| crystal | space group | case | theory | remark | largest spin moment on one atom [μB] |
|---|---|---|---|---|---|
| rhombohedral CuO2Sc | - | substitutional bismuth impurity at the copper site (Bi_{Cu}), 1 in 7 | WC | doubtful: differences from other cells or methods may come from unequal k-meshes, smearings or other settings | 0.327 |
| Mg4NiO8Zn3 | P3m1 | - | DFT-HSE06 | - | 1.700 |
| KCrS2 (potassium chromium disulfide) | P-3m1 | (11-20)-oriented surface, 3.6 Å film | mBEEF | - | 3.095 |
| Sc6IrO12 | R-3 | - | DFT-r2SCAN | doubtful: two programs disagree under PBEsol | 1.368 |
| CoO2Pd delafossite | - | substitutional ruthenium impurity at the palladium site (Ru_{Pd}), 1 in 7 | TM | doubtful: differences from other cells or methods may come from unequal k-meshes, smearings or other settings | 1.163 |
| ordered Sn0.125Ge0.25Si0.625 | P-42m | substitutional bismuth impurity at the tin site (Bi_{Sn}), 1 in 4 | DFT-PBEsol | doubtful: the run may have ended in a false, metastable or unconverged electronic or spin state | 0.000 |
| H3LiO2 | C2/m | neutral hydrogen monovacancy (V_{H}) (site 2 of 2), 48-atom cell | r2SCAN+D3(BJ) | doubtful: two programs disagree under rVV10 | 0.306 |
| Al3Fe4Ta | P4/mmm | neutral tantalum-on-aluminum antisite (Ta_{Al}) (next to 5 Al, 8 Fe and 1 Ta), 32-atom cell | DFT-r2SCAN | doubtful | 2.069 |
| Np3O4Se4Th | I4mm | - | DFT-HSE06 | - | 3.161 |
| CoK2Pd2S4 | Fmmm | (110)-oriented surface, 10.5 Å film | HISS | - | 2.054 |
| FrTe2V | C2/c | - | DFT-HSE06 | - | 2.149 |
| VOCl (vanadium oxymonochloride) | Pmmn | freestanding sheet, 1 layer | LDA+U | - | 1.856 |